beta-gallia (space group #12), F at the O position next to Ca at the Ga position, charge +1, spin 1/2, on the O site with 3 Ga at a mean 1.91 Å and the Ga site with 6 O at a mean 2.00 Å, about C1 symmetry, nucleus: Ga with 6 O at 1.93 to 2.07 Å, 2.07 Å from the atom with the most spin by HSE06 => C_Q(⁶⁹Ga) 15.3 MHz, electric field gradient asymmetry parameter 0.60, spin density integrated over the atom's Voronoi cell -0.005 electrons, spin-up minus spin-down s occupation in the atom's PAW sphere -0.003 electrons, p-projected spin magnetization within the atom's PAW sphere -0.005 electrons
gallium(III) nitride (GaN), Li at the Ga position next to Ca at the Ga position, charge -2, spin 1/2, about Cs symmetry, nucleus: Ga with 4 N at 1.90 to 1.96 Å, 1.9 Å from the atom with the most spin, mean of 2 alike by PBEsol on HSE06 geometries => C_Q(⁶⁹Ga) -11.0 MHz, spin density integrated over the atom's Voronoi cell -0.002 electrons